Within PET-MAD-S 1.6 (machine-learned potential), AlPdMo3Ti3 (R3) is found to have a lowest optical-branch frequency at the BZ center (negative for an imaginary mode) of 124.3 cm⁻¹.